Computed values

Formula; Space group; Functional; Adsorption energy of whole H2O in the try's functional [eV]
orthorhombic CaTiO₃(001) slab; Pnma; r²SCAN; -0.96